{"formula": "hexagonal Zr2ZnN", "sg": "#194", "xc": "r²SCAN", "unscreened intraband plasma energy [eV]": 3.81, "minimum unscreened plasma energy over polarizations [eV]": 2.80, "lowest plasmon energy [eV]": 15.10, "localized surface plasmon resonance quality factor −ε1/ε2 at 633 nm": 0.05, "solar absorptance of an opaque sample [%]": 45, "visible light transmittance of a 10 nm film [%]": 27}
{"formula": "GdCuAl", "sg": "P-62m", "xc": "r²SCAN", "unscreened intraband plasma energy [eV]": 3.18, "minimum unscreened plasma energy over polarizations [eV]": 2.95, "lowest plasmon energy [eV]": 14.06, "localized surface plasmon resonance quality factor −ε1/ε2 at 633 nm": 0.04, "solar absorptance of an opaque sample [%]": 43, "visible light transmittance of a 10 nm film [%]": 24}
{"formula": "monoclinic CuPd2Te4", "sg": "#12", "xc": "r²SCAN", "unscreened intraband plasma energy [eV]": 5.12, "minimum unscreened plasma energy over polarizations [eV]": 4.84, "lowest plasmon energy [eV]": 17.39, "localized surface plasmon resonance quality factor −ε1/ε2 at 633 nm": 1.4, "solar absorptance of an opaque sample [%]": 27, "visible light transmittance of a 10 nm film [%]": 35}
{"formula": "Sc6Ru5As", "sg": "Immm", "xc": "r²SCAN", "unscreened intraband plasma energy [eV]": 4.19, "minimum unscreened plasma energy over polarizations [eV]": 2.67, "lowest plasmon energy [eV]": 12.90, "solar absorptance of an opaque sample [%]": 43, "visible light transmittance of a 10 nm film [%]": 30, "width of the hyperbolic frequency range [eV]": 0.00}
{"formula": "tetragonal MgTiRh", "sg": "#129", "xc": "r²SCAN", "unscreened intraband plasma energy [eV]": 3.27, "minimum unscreened plasma energy over polarizations [eV]": 2.21, "lowest plasmon energy [eV]": 10.75, "localized surface plasmon resonance quality factor −ε1/ε2 at 633 nm": 0.10, "solar absorptance of an opaque sample [%]": 41, "visible light transmittance of a 10 nm film [%]": 17}
{"formula": "cubic PtSbSe", "sg": "#198", "xc": "r²SCAN", "unscreened intraband plasma energy [eV]": 3.33, "lowest plasmon energy [eV]": 19.17, "solar absorptance of an opaque sample [%]": 50, "visible light transmittance of a 10 nm film [%]": 28, "average interband contribution to Im(ε) in the 800–2500 nm range": 32}
{"formula": "Hf2Pd9Ga", "sg": "P4/mmm", "xc": "r²SCAN", "unscreened intraband plasma energy [eV]": 2.99, "minimum unscreened plasma energy over polarizations [eV]": 2.75, "solar absorptance of an opaque sample [%]": 45, "visible light transmittance of a 10 nm film [%]": 11, "width of the hyperbolic frequency range [eV]": 0.00, "average interband contribution to Im(ε) in the 800–2500 nm range": 19}
{"formula": "monoclinic Y2Sc3Ru2", "sg": "#12", "xc": "r²SCAN", "unscreened intraband plasma energy [eV]": 2.43, "minimum unscreened plasma energy over polarizations [eV]": 2.06, "lowest plasmon energy [eV]": 9.82, "solar absorptance of an opaque sample [%]": 44, "visible light transmittance of a 10 nm film [%]": 21, "width of the hyperbolic frequency range [eV]": 0.00}
{"formula": "orthorhombic YAg7Zn5", "sg": "#44", "xc": "r²SCAN", "unscreened intraband plasma energy [eV]": 5.36, "minimum unscreened plasma energy over polarizations [eV]": 5.16, "lowest plasmon energy [eV]": 8.13, "localized surface plasmon resonance quality factor −ε1/ε2 at 633 nm": 1.4, "solar absorptance of an opaque sample [%]": 23, "visible light transmittance of a 10 nm film [%]": 33}
{"formula": "hexagonal Er5Si3", "sg": "#193", "xc": "r²SCAN", "unscreened intraband plasma energy [eV]": 1.96, "lowest plasmon energy [eV]": 14.91, "solar absorptance of an opaque sample [%]": 51, "visible light transmittance of a 10 nm film [%]": 28, "width of the hyperbolic frequency range [eV]": 0.00, "average interband contribution to Im(ε) in the 800–2500 nm range": 19}
{"formula": "tetragonal BaPd4BiAs2", "sg": "#123", "xc": "r²SCAN", "unscreened intraband plasma energy [eV]": 4.42, "minimum unscreened plasma energy over polarizations [eV]": 1.77, "lowest plasmon energy [eV]": 11.23, "localized surface plasmon resonance quality factor −ε1/ε2 at 633 nm": 0.84, "solar absorptance of an opaque sample [%]": 41, "visible light transmittance of a 10 nm film [%]": 44}
{"formula": "rhombohedral TiVC2", "sg": "#166", "xc": "r²SCAN", "unscreened intraband plasma energy [eV]": 4.85, "minimum unscreened plasma energy over polarizations [eV]": 4.78, "lowest plasmon energy [eV]": 12.48, "solar absorptance of an opaque sample [%]": 48, "visible light transmittance of a 10 nm film [%]": 23, "width of the hyperbolic frequency range [eV]": 0.00}
{"formula": "cubic LaPd3O4", "sg": "#223", "xc": "r²SCAN", "unscreened intraband plasma energy [eV]": 2.43, "lowest plasmon energy [eV]": 22.53, "solar absorptance of an opaque sample [%]": 63, "visible light transmittance of a 10 nm film [%]": 47, "average interband contribution to Im(ε) in the 800–2500 nm range": 8.6}
{"formula": "Ca3Ni6PtB2", "sg": "R-3m", "xc": "r²SCAN", "unscreened intraband plasma energy [eV]": 2.26, "minimum unscreened plasma energy over polarizations [eV]": 1.88, "lowest plasmon energy [eV]": 9.51, "localized surface plasmon resonance quality factor −ε1/ε2 at 633 nm": 0.37, "solar absorptance of an opaque sample [%]": 40, "visible light transmittance of a 10 nm film [%]": 30}
{"formula": "tetragonal Ca2Cu4InGa3", "sg": "#115", "xc": "r²SCAN", "unscreened intraband plasma energy [eV]": 5.68, "minimum unscreened plasma energy over polarizations [eV]": 3.88, "lowest plasmon energy [eV]": 12.69, "localized surface plasmon resonance quality factor −ε1/ε2 at 633 nm": 0.83, "solar absorptance of an opaque sample [%]": 27, "visible light transmittance of a 10 nm film [%]": 31}
{"formula": "monoclinic Sr2MgAg3", "sg": "#8", "xc": "r²SCAN", "unscreened intraband plasma energy [eV]": 4.52, "minimum unscreened plasma energy over polarizations [eV]": 3.91, "lowest plasmon energy [eV]": 8.00, "localized surface plasmon resonance quality factor −ε1/ε2 at 633 nm": 0.97, "solar absorptance of an opaque sample [%]": 29, "visible light transmittance of a 10 nm film [%]": 38}
{"formula": "tetragonal ScTa2Ru3", "sg": "#123", "xc": "r²SCAN", "unscreened intraband plasma energy [eV]": 3.91, "minimum unscreened plasma energy over polarizations [eV]": 2.40, "lowest plasmon energy [eV]": 15.66, "solar absorptance of an opaque sample [%]": 45, "visible light transmittance of a 10 nm film [%]": 18, "width of the hyperbolic frequency range [eV]": 0.00}
{"formula": "hexagonal Hf6CuSb2", "sg": "#189", "xc": "r²SCAN", "unscreened intraband plasma energy [eV]": 3.08, "minimum unscreened plasma energy over polarizations [eV]": 1.61, "lowest plasmon energy [eV]": 17.97, "solar absorptance of an opaque sample [%]": 47, "visible light transmittance of a 10 nm film [%]": 24, "width of the hyperbolic frequency range [eV]": 0.00}
{"formula": "tetragonal Ba2MgGa4Ge3", "sg": "#115", "xc": "r²SCAN", "unscreened intraband plasma energy [eV]": 4.14, "minimum unscreened plasma energy over polarizations [eV]": 1.39, "lowest plasmon energy [eV]": 12.19, "localized surface plasmon resonance quality factor −ε1/ε2 at 633 nm": 0.02, "solar absorptance of an opaque sample [%]": 40, "visible light transmittance of a 10 nm film [%]": 20}
{"formula": "orthorhombic SrPdCu", "sg": "#74", "xc": "r²SCAN", "unscreened intraband plasma energy [eV]": 3.70, "minimum unscreened plasma energy over polarizations [eV]": 3.60, "lowest plasmon energy [eV]": 7.90, "localized surface plasmon resonance quality factor −ε1/ε2 at 633 nm": 0.18, "solar absorptance of an opaque sample [%]": 40, "visible light transmittance of a 10 nm film [%]": 31}
{"formula": "HfPdIn5", "sg": "P4/mmm", "xc": "r²SCAN", "unscreened intraband plasma energy [eV]": 4.97, "minimum unscreened plasma energy over polarizations [eV]": 3.81, "lowest plasmon energy [eV]": 12.02, "localized surface plasmon resonance quality factor −ε1/ε2 at 633 nm": 0.14, "solar absorptance of an opaque sample [%]": 35, "visible light transmittance of a 10 nm film [%]": 17}
{"formula": "orthorhombic LuPt2Be", "sg": "#63", "xc": "r²SCAN", "unscreened intraband plasma energy [eV]": 4.25, "minimum unscreened plasma energy over polarizations [eV]": 3.90, "lowest plasmon energy [eV]": 13.90, "localized surface plasmon resonance quality factor −ε1/ε2 at 633 nm": 0.16, "solar absorptance of an opaque sample [%]": 41, "visible light transmittance of a 10 nm film [%]": 26}
{"formula": "In5Ga2Sn2", "sg": "C2/m", "xc": "r²SCAN", "unscreened intraband plasma energy [eV]": 5.65, "minimum unscreened plasma energy over polarizations [eV]": 5.02, "lowest plasmon energy [eV]": 12.06, "localized surface plasmon resonance quality factor −ε1/ε2 at 633 nm": 1.1, "solar absorptance of an opaque sample [%]": 19, "visible light transmittance of a 10 nm film [%]": 13}
{"formula": "Pd8Sb3", "sg": "R-3c", "xc": "r²SCAN", "unscreened intraband plasma energy [eV]": 2.48, "minimum unscreened plasma energy over polarizations [eV]": 2.36, "localized surface plasmon resonance quality factor −ε1/ε2 at 633 nm": 0.31, "solar absorptance of an opaque sample [%]": 39, "visible light transmittance of a 10 nm film [%]": 28, "width of the hyperbolic frequency range [eV]": 0.00}